Compound & Symmetry & System & Method & Remark & Result \\
\hline
amorphous InGaZnO_x (In/Ga/Zn molar ratio 3/1/1) & - & Ga atom (bonded to 4 O; 3.16 Å from the defect) at an O vacancy (charge 0; the missing O was bonded to 2 In, 1 Ga and 1 Zn; nearest metals Ga at 1.4 Å, In at 2.0 Å, In at 2.2 Å, Zn at 2.6 Å and Ga at 3.2 Å) & DFT-r2SCAN & not checked against measurements; a learned potential made the glass; it may ionize in a larger cell; with the core hole its sign may differ & initial-state Ga 1s binding-energy shift (relative to its element's mean in the defect-free film) 0.14 eV; initial-state Ga 1s binding-energy shift (relative to the same atom without the defect) -0.05 eV \\
CrSi2 & P6222 & C40 structure, in tension along [2-1-10], other stresses relaxed & DFT-r2SCAN & on a k-mesh that may miss the band edges & theoretical band gap (at 0% tensile strain) 0.57 eV; theoretical band gap (at 1% tensile strain) 0.56 eV; theoretical band gap (at 2.5% tensile strain) 0.54 eV; theoretical band gap (at 5% tensile strain) 0.50 eV; theoretical band gap (at 7.5% tensile strain) 0.44 eV; theoretical band gap (at 10% tensile strain) 0.37 eV \\
α-quartz silica & - & defect pair of nitrogen substituting for oxygen and magnesium substituting for silicon (N$_{\mathrm{O}}$–Mg$_{\mathrm{Si}}$), ground-state configuration in each charge state & DFT-r2SCAN & depends on the cell's size; not checked against measurements & relaxation volume (charge +1, Fermi level at the valence band top) -10.2 Å³; relaxation volume (charge +1, Fermi level at the conduction band bottom) 4.7 Å³ \\
unsupported (0001) slab of corundum-type α-Al$_{2}$O$_{3}$ (space group R-3c) containing 7 cation layers & - & hkl for a, b, c = 4.8, 4.8, 13.0 Å, (2×2) lateral supercell, no adsorbates, 2 Mg_Al and 1 V_O in each 78 Å² surface cell, dopants in cation layer 1 & one-shot HSE06 on r2SCAN+rVV10 orbitals and geometries & not checked against measurements; the k-mesh can miss a band edge & ionisation energy (face near the dopants) 5.51 eV; ionisation energy (far face) 6.70 eV; electron affinity (face near the dopants) 1.27 eV; electron affinity (far face) 2.46 eV; theoretical band gap (counting any surface states) 4.2 eV \\
Pt(111) with one Pt atom 4.6 Å below the surface replaced by Rh & - & - & rev-vdW-DF2 & - & height of Rh above the clean surface's top atoms -4.58 Å; displacement of Rh from the lattice site 0.01 Å; distance from Rh to the nearest Pt 2.77 Å; Bader charge of Rh 0.25 e; largest displacement of a host atom 0.03 Å \\
amorphous SiO2 on amorphous InGaZnO4 & - & O atom (bonded to 1 S at 1.53 Å and 1 Ga at 1.92 Å with an angle of 131°; bonded to the added S; 3.4 Å into the amorphous InGaZnO4 from the interface) at an O vacancy with added S (charge +6; 2.8 Å into the amorphous InGaZnO4 from the interface) in a stack & DFT-HSE06 & one small model of the interface; includes a wider rearrangement of the stack; an unsure alignment; atoms move off their sites; the passivant doesn't stay bonded at the defect & intrinsic-atomic-orbital (IAO) charge of O (ground state) -0.80 e \\
HCOOH* → HCO* + OH* on ruthenium(10-15) with a preadsorbed acac layer of 1.8 acac per nm² & - & 1.69 nm² cell, acac: acetylacetonate & RPBE//rev-vdW-DF2 & the clean surface's value is doubtful; the clean surface's cell may differ in width & energy of the transition state less that on the clean surface, both relative to the gas 0.24 eV \\
removal of CO from gaseous Fe(CO)$_{4}$(N$_{2}$) to leave Fe(CO)$_{3}$(N$_{2}$) & - & - & B2GP-PLYP-D3(BJ)//ωB97X-D3(BJ) & not checked against measurements; the double hybrid and the other functionals disagree; spin-contaminated & bond dissociation energy at 0 K 3.24 eV \\